| compound | space group | case | method | result |
|---|---|---|---|---|
| TaMo2CrN2 | No. 99 | S substitutional on N (SN) (next to 4 Cr, 1 Mo and 1 Ta), 1 out of 8 | PBEsol+DMFT | largest lasting magnetic moment of any d shell in the paramagnetic regime 2.558 μ_B; largest equal-time local magnetic moment of any d shell 3.018 μ_B |
| CoCN2 | No. 194 | neutral Co vacancy (VCo), cell size N_atoms = 32 | PBEsol+DMFT | largest lasting magnetic moment of any d shell in the paramagnetic regime 0.377 μ_B; largest equal-time local magnetic moment of any d shell 1.355 μ_B |
| Na2ScCrO4 | No. 10 | - | PBEsol+DMFT | largest lasting magnetic moment of any d shell in the paramagnetic regime 2.929 μ_B; largest equal-time local magnetic moment of any d shell 3.068 μ_B |
| KSmPdO3 (100) | No. 12 | t_film = 6.3 Å | PBEsol+DMFT | largest lasting magnetic moment of any d shell in the paramagnetic regime 0.000 μ_B; largest equal-time local magnetic moment of any d shell 0.859 μ_B |
| TiV2MoN4 | P3m1 | - | PBEsol+DMFT | largest lasting magnetic moment of any d shell in the paramagnetic regime 0.279 μ_B; largest equal-time local magnetic moment of any d shell 1.784 μ_B |
| LiMnO2 | No. 70 | Cd substitutional on Li (CdLi), 1 out of 8 | PBEsol+DMFT | largest lasting magnetic moment of any d shell in the paramagnetic regime 4.807 μ_B; largest equal-time local magnetic moment of any d shell 4.826 μ_B |
| V6PdSb | Pm-3 | Pt substituting for Pd, 1 in 4 | PBEsol+DMFT | largest lasting magnetic moment of any d shell in the paramagnetic regime 0.429 μ_B; largest equal-time local magnetic moment of any d shell 1.952 μ_B |
| Fe8Ga (110) | No. 139 | t_film = 11.9 Å | PBEsol+DMFT | largest lasting magnetic moment of any d shell in the paramagnetic regime 2.437 μ_B; largest equal-time local magnetic moment of any d shell 2.700 μ_B |
| FeAgCuO4 | Imma | neutral Cu vacancy, 28-atom cell | PBEsol+DMFT | largest lasting magnetic moment of any d shell in the paramagnetic regime 2.944 μ_B; largest equal-time local magnetic moment of any d shell 3.190 μ_B |
| Co2Ni4CuPt3 | No. 5 | - | PBEsol+DMFT | largest lasting magnetic moment of any d shell in the paramagnetic regime 1.533 μ_B; largest equal-time local magnetic moment of any d shell 1.875 μ_B; ratio of the quasiparticle effective mass to the band mass 2.750 |
| alpha-VIr | Cmmm | - | PBEsol+DMFT | largest lasting magnetic moment of any d shell in the paramagnetic regime 0.286 μ_B; largest equal-time local magnetic moment of any d shell 1.839 μ_B; ratio of the quasiparticle effective mass to the band mass 1.337 |
| GeO2 | I4/m | V substituting for Ge, 25% V | PBEsol+DMFT | largest lasting magnetic moment of any d shell in the paramagnetic regime 0.920 μ_B; largest equal-time local magnetic moment of any d shell 1.548 μ_B |
| CaRhAl5 | No. 123 | Ga substitutional on Al (GaAl) (12-fold site), 1 out of 20 | PBEsol+DMFT | largest lasting magnetic moment of any d shell in the paramagnetic regime 0.022 μ_B; largest equal-time local magnetic moment of any d shell 1.094 μ_B |
| TiVO4 | No. 26 | - | PBEsol+DMFT | largest lasting magnetic moment of any d shell in the paramagnetic regime 0.961 μ_B; largest equal-time local magnetic moment of any d shell 1.581 μ_B |
| ZrTiAs2Te2 | Imm2 | neutral Zr-on-Ti antisite, 30-atom cell | PBEsol+DMFT | largest lasting magnetic moment of any d shell in the paramagnetic regime 0.044 μ_B; largest equal-time local magnetic moment of any d shell 1.606 μ_B |
| Y2ScNiZn2 | P2/m | - | PBEsol+DMFT | largest lasting magnetic moment of any d shell in the paramagnetic regime 0.064 μ_B; largest equal-time local magnetic moment of any d shell 1.017 μ_B; ratio of the quasiparticle effective mass to the band mass 1.055 |